r²SCAN predicts that interstitial C at the Σ9 (114)[1-10] symmetric tilt grain boundary in bcc W (one C atom per 0.21 nm² of boundary, pulled along its normal at 0 K with the lateral lattice held, 34-site bicrystal 4.5 Å across at its narrowest with boundaries 13 Å apart) has a mean lateral stress (at the highest normal stress, tension positive) of 25.8 GPa and a shear stress on the boundary plane (at the highest normal stress) of 0.0 GPa.
r²SCAN predicts that interstitial B at the Σ5 (310)[001] symmetric tilt grain boundary in bcc Mo (0 K tensile test normal to the grain boundary with no lateral cell relaxation, one B atom for every 0.31 nm² of boundary, 52-site bicrystal model measuring 5.2 Å in its narrowest direction with a boundary every 13 Å) has a mean lateral stress (at the highest normal stress, tension positive) of 17.2 GPa and a shear stress on the boundary plane (at the highest normal stress) of 0.7 GPa.